Task: estimate the HSE result for Y on Si's site in beta-Si3N4 (P63/m) (charge +1, spin 1, about Cs symmetry, nucleus: N with 3 Si at 1.74 to 1.78 Å, 2.78 Å from the atom with the most spin, mean of 2 alike).
Answer: ¹⁴N A-tensor eigenvalue of smallest magnitude 0.89 MHz, ¹⁴N HFC principal value A<sub>ii</sub> (second largest in magnitude) 0.90 MHz, ¹⁴N hyperfine A-tensor eigenvalue with the largest absolute value 10.2 MHz and core-polarization contribution to the ¹⁴N isotropic hyperfine coupling constant -2.94 MHz